First-principles data

compound & symmetry & case & functional & remark & result \\
\hline
electron-impact dissociative attachment of RuF₂Cl₂ gas forming RuFCl₂ and F⁻ & - & - & PBE0-D3(BJ)//ωB97X-D3(BJ) & not checked against measurements; a ground state's spin is unsure & thermochemical threshold at 0 K -0.13 eV \\
an isolated pair of neutral I and Hg atoms & - & lowest electronic state found, head-on collision, by centre-of-mass energy & scalar-relativistic MP2 & not checked against measurements & apsis of the collision at 1 eV 2.236 Å; apsis of the collision at 3 eV 2.075 Å; apsis of the collision at 10 eV 1.837 Å; apsis of the collision at 30 eV 1.584 Å; apsis of the collision at 100 eV 1.296 Å; apsis of the collision at 300 eV 1.045 Å \\
bare Ru(0001) & - & dicobalt hexacarbonyl tert-butylacetylene adsorbed, 1.01 nm² cell, gas at 10 Pa & transition-state theory on rev-vdW-DF2//r2SCAN+rVV10 & this method missed its lab check on desorption; the adsorbed molecule has a nearly broken bond & log10 θeq of the intact molecule at 250 °C, neglecting reactions 0.0 \\
CCHCHCCCHO adsorbed on Rh(211) & - & - & rev-vdW-DF2 & - & net charge of the adsorbed species by Bader analysis -0.88 e; adsorption-induced work function shift Δφ for a surface area of 1.07 nm² per adsorbate -0.59 eV; maximum harmonic vibrational wavenumber of the adsorbate 3047 cm^-1 \\
face-centered cubic gold & - & Al-vacancy complex, at the global minimum of its migration energy profile & DFT (r2SCAN) & a rival form or path lies close; the same calculation in PBEsol missed its lab check & relaxation volume ΔV_rel -10.7 Å³ \\
MoI4 adsorbed on Si-terminated Mo5Si3(110) & - & - & RPBE//rev-vdW-DF2 & the same calculation in rev-vdW-DF2 missed its lab check on binding energies; some starts fell apart, so it may be short-lived & harmonic ΔG_ads at 200 °C, 10 Pa -0.22 eV; harmonic ΔG_ads at 300 °C, 10 Pa 0.08 eV; harmonic ΔG_ads at 400 °C, 10 Pa 0.37 eV \\
gas-phase reaction As(OtBu)3 + H2O → As(OH)(OtBu)2 + tBuOH & - & - & ωB97M(2)//PBE0-D3(BJ) & not checked against measurements & reaction enthalpy change, ΔH_rxn (298 K) 0.0 kJ mol⁻¹ \\
the aqueous equilibrium [Sc(H2O)7]³⁺ + NO3⁻ ⇌ [Sc(NO3)(H2O)5]²⁺ + 2 H2O & - & ligand, in any protonation state: nitrate & PBE0-D3(BJ)/SMD//B3LYP-D4 with no outer waters & the same calculation in ωB97M-V/SMD missed its lab check; the method's mean absolute error on like measurements is 8.8 log units & log stability constant (log₁₀ K) at 25 °C 7.0 \\
gaseous CuCl(NH2) & - & name: amidochlorocopper & r2SCAN-D4//ωB97X-D3(BJ) & not checked against measurements; the double hybrid and the other functionals disagree & ionization energy (adiabatic, cation rearranged) 9.92 eV; EA_v 2.21 eV; EA_ad 2.31 eV; vertical detachment energy of the anion 2.72 eV \\
TiSi₂ (titanium disilicide) & Fddd & free-standing (001) slab, 0.64 nm thick,, a < b < c, 3 atomic layers thick, ordered Cl adlayer on the top surface at 5.1 atoms/nm² & DFT (r2SCAN) & - & DOS(EF) normalised by the number of atoms in the conductor 0.720 states/(eV atom) \\
Zr₃NiO & Cmcm & r²SCAN geometry, a < c < b setting & hybrid DFT (HSE06) & - & a-axis ρ₀λ figure of merit in the constant-mean-free-path approximation 14.5 ×10⁻¹⁶ Ω m²; b-axis ρ₀λ figure of merit in the constant-mean-free-path approximation 24.6 ×10⁻¹⁶ Ω m²; (ρ₀λ)_c, constant mean free path 18.4 ×10⁻¹⁶ Ω m²; ρλ product (constant mean free path, from the direction-averaged conductivity) 18.3 ×10⁻¹⁶ Ω m² \\
aqueous-phase reaction C₅H₁₁NO₂S = C₅H₁₀NO₂S⁻ + H⁺ & - & ligand, in any protonation state: L-methioninate & PBE0-D3(BJ)/SMD//B3LYP-D4 with no outer waters and a literature proton hydration energy & the same calculation in ωB97M-V/SMD missed its lab check; the method's mean absolute error on like measurements is 3.8 log units & −log₁₀ Ka (T = 25 °C) 12.5 \\
Ce-doped tetragonal HfO₂ (P42/nmc) with 6.25% of the cation sites substituted & - & -1% biaxial strain relative to the polar phase's (111) plane, lowest-energy orientation for this phase, one Hf₃₀Ce₂O₆₄ SQS cell & DFT (LDA) & not checked against measurements; the tetragonal cell is distorted, and is tetragonal only on average & shortest axis of the pseudocubic unit cell 5.111 Å; length of the middle pseudocubic axis 5.116 Å; maximum pseudocubic lattice parameter 5.190 Å \\
aqueous Cl⁻ association ([AgCl(H₂O)₂] + Cl⁻ = [AgCl₂]⁻ + 2 H₂O) & - & - & DLPNO-CCSD(T)/CBS//B3LYP-D4 plus ωB97M-V/SMD solvation with no outer waters & the same calculation in ωB97M-V/SMD missed its lab check; the method's mean absolute error on like measurements is 9.5 log units & log stability constant (log₁₀ K) at 25 °C 12.9 \\
AlN(10-10) (clean surface) & - & etch step *NH + HCl(g) → Cl (on 1 Al) + *NH-H (HCl splitting its H-Cl bond; once the site has reacted with 1 HCl), lateral cell size: 0.93 nm² & r2SCAN+rVV10 & charges from the smooth valence density & transition-state Bader charge summed over all atoms of the incoming gas -0.12 e; net Bader charge on the atoms originating from the gas, with the products adsorbed -0.36 e \\
dipolar dissociation (DD) channel e⁻ + InCl₃(NH₃) → Cl⁻ + [InCl₂(NH₃)]⁺ + e⁻ (gas phase) & - & - & PBE0-D3(BJ)//ωB97X-D3(BJ) & not checked against measurements & thermochemical threshold at 0 K 7.41 eV \\